Fe3Ni3AlSb in Amm2
functional: DFT (PBEsol)
lattice constant a: 4.120 Å
b-axis lattice constant: 5.122 Å
length of lattice vector c: 9.098 Å
volumetric mass density: 8.517 g/cm³
mean nearest-neighbor separation: 2.468 Å
shortest Al–neighbor distance in the first coordination shell: 2.525 Å

GaAlN<sub>2</sub> in Cm, No. 8, (010)-plane biaxial strain: +2%
functional: DFT (PBE)
directional harmonic mean hole mass ⟨1/m<sub>h</sub>*⟩⁻¹: 0.574 m_e
energy difference ΔE with respect to the unstrained lattice: 10.37 meV atom⁻¹
mean biaxial stress (tension positive): 7.425 GPa

NiCuMg in P3m1, No. 156
functional: DFT (PBEsol)
theoretical electronic band gap: 0.00 eV

YGaAl<sub>2</sub>N<sub>4</sub> in P3m1, No. 156, uniaxial strain ε = -3% along [0001]
functional: DFT (PBE)
remark: without LO-TO splitting
highest-frequency Γ mode without LO–TO splitting: 804 cm-1